First-principles data

HSE06-D3(BJ)//r2SCAN+rVV10 predicts that the reaction O-SiH2(NMe2)* + H2O → O-SiH2(OH)* + HNMe2 (co-reactant's ligand exchange; following O-H* + SiH2(NMe2)2 → O-SiH2(NMe2)* + HNMe2; the grafted Si is bonded to one O of the surface) on α-cristobalite SiO2(101) with a single-silanol surface concentration of 4.9 × 10¹⁴ cm⁻² (1.63 nm² cell) has a lowest unoccupied level of the slab (after the step, with any gaseous product gone, relative to vacuum) of -1.25 eV.